Calculated properties

compound  symmetry  theory  result
intermetallic Zr2TiZn3  No. 123  DFT (PBEsol)  volume 17 Å³ per atom
RbIn2TiCl6  R3  PBEsol+SOC  density of states within about 0.2 eV of the Fermi level 0.666 states/eV per atom; largest spin moment on one atom 0.872 μB; largest orbital moment on one atom, in size 0.055 μB
intermetallic Co4In3Sn3  No. 13  HSE06 hybrid DFT  density of states within about 0.4 eV of the Fermi level 0.394 states/eV per atom
vanadium indium oxide V2InO6  No. 12  PBEsol+DMFT  largest lasting moment of a d shell in the paramagnet 0.417 μB; largest instantaneous moment of a d shell 1.492 μB; mass enhancement of the quasiparticles 1.665